DFT results

DFT (PBEsol) predicts that ordered Li₂Se₀.₂₅S₀.₇₅ (Pm3̄m, #221) has an E_form of -1.33 eV/atom.